Calculated properties

Calculations on Cu₂ZnGeS₂Te₂ in P1 with DFT (PBEsol) yield a volume of 22.1 Å3/atom.

Calculations on CaZnPH in P6₃mc with DFT (r2SCAN) yield a conduction-band effective mass of 0.40 m₀.

Calculations on an isolated sheet of arsenic triselenide (As₂Se₃) in P-3m1 (3 monolayers) with HISS yield a calculated direct band gap of 1.302 eV and a m_h* (harmonic average over directions) of 0.407 m₀. Measurements on bulk As2Se3 (phase not stated) find a smallest direct gap of 2.2 eV (single crystal, optical absorption and photoconduction).

With hybrid DFT (HSE06), we obtain for Ag substituting for Hg in HgP2 in P63/mmc (12.5% Ag) a calculated maximum gap around the Fermi energy of 0.237 eV and a calculated ε(lowest unoccupied) − ε(highest occupied) of 0.000 eV.